DFT results

With DFT-PBE, we obtain for a Cd-for-In substitution (Cd_In) in InNa3O2 (Pmmm) (1 of 4 replaced) a density of states N(E) averaged over approximately E_F ± 0.4 eV of 0.216 states/eV per atom.
With AM05, we obtain for a neutral Si self-interstitial (Si_i) in orthorhombic PtSi (32-atom simulation cell) a density of states N(E) averaged over approximately E_F ± 0.4 eV of 0.323 states/eV per atom.
Calculations on a Pb-for-Bi substitution (Pb_Bi) in Ni2AsBi (P-6m2) (1 of 8 replaced) with DFT-PBEsol yield a density of states N(E) averaged over approximately E_F ± 0.4 eV of 0.597 states/eV per atom.
Calculations on NbSeTe (P-6m2) with DFT-PBE (remark: doubtful) yield a density of states N(E) averaged over approximately E_F ± 0.4 eV of 0.807 states/eV per atom.
With DFT-PBEsol, we obtain for a neutral N vacancy defect (v_N) (site 3 of 4) in HfZr2TiN4 (Pmm2) (32-atom simulation cell) a density of states N(E) averaged over approximately E_F ± 0.4 eV of 0.368 states/eV per atom.
Calculations on Pt2SSe3 (Pm) with DFT (LDA) yield a density of states N(E) averaged over approximately E_F ± 0.4 eV of 0.239 states/eV per atom.
Calculations on a Br-for-Se substitution (Br_Se) (site 3 of 4) in VSSe (P3m1) (x_Br = 25%) with LDA (VWN) yield a density of states N(E) averaged over approximately E_F ± 0.4 eV of 0.632 states/eV per atom, a M_tot per cell of 0.000 μB and a highest spin moment of any atom of 0.000 μB.
With WC, we obtain for an In-for-Zn substitution (In_Zn) (8-fold site) in V4Zn5 (I4/mmm) (x_In = 20%) (remark: doubtful: the average over energy may be far from the value at the Fermi level itself, and can even change the other way) a density of states N(E) averaged over approximately E_F ± 0.4 eV of 0.605 states/eV per atom.
With optB88-vdW, we obtain for Ti2TaRu3 (Cmmm) (remark: doubtful) a density of states N(E) averaged over approximately E_F ± 0.4 eV of 0.610 states/eV per atom.
Calculations on a neutral Ta-on-Mo antisite in TaMoN2 (P-6m2) (36-atom cell) with DFT-PBE yield a density of states N(E) averaged over approximately E_F ± 0.4 eV of 0.403 states/eV per atom.
Calculations on a S-for-C substitution (S_C) (site 1 of 2) in Hf5C3N2 (C2/m) (1 of 9 replaced) with DFT-PBEsol yield a density of states N(E) averaged over approximately E_F ± 0.4 eV of 0.226 states/eV per atom.
With DFT (r2SCAN), we obtain for a Ga-for-Al substitution (Ga_Al) (site 7 of 7) in Al13Os4 (C2/m) (x_Ga = 7.69%) a density of states N(E) averaged over approximately E_F ± 0.4 eV of 0.227 states/eV per atom.